Simulation summary

Calculations on a Rh interstitial defect in Si (charge +1, spin 1, about Td symmetry, nucleus: Si with 4 Si at 2.36 Å, 6.08 Å from the atom with the most spin, mean of 24 alike) with HSE06 (remark: the isotropic part lacks core polarization) yield a ²⁹Si A-tensor principal component of least magnitude of -0.08 MHz, a ²⁹Si A-tensor principal component of second-largest magnitude of -0.14 MHz and a largest-magnitude principal value of the ²⁹Si hyperfine tensor of -1.40 MHz.